We ran r2SCAN meta-GGA on TiHf₂O₆ (#136) and found that its heat of formation is -3.59 eV per atom.
We ran r²SCAN+rVV10 on SbSeS₅ (#1) and found that its heat of formation is -0.01 eV per atom.